Calculated properties

According to r2SCAN+rVV10 on r2SCAN geometries, an extra Zn atom in borosilicate glass with four B to 15 Si (charge +2, Fermi level at mid-gap, mean over cells' lowest sites) (remark: not checked against measurements; the glass is a bond-switching model) has an E_sol (ref. bulk Zn) of 3.03 eV and an E_sol vs. isolated Zn atom of 1.34 eV.